DFT results

AlGa<sub>2</sub>In<sub>3</sub>N<sub>6</sub> (No. 156) / HSE06@PBE / calculated energy band gap: 1.3 eV
CoFeNi (No. 25) / r2SCAN / calculated energy band gap: 0.0 eV
In5Al3P7As (Cm), +1.5% biaxial strain in the (001) plane / PBE0@PBE / calculated energy band gap: 2.6 eV
PbS<sub>2</sub>Te<sub>2</sub>W (No. 156) / revTPSS / calculated energy band gap: 0.0 eV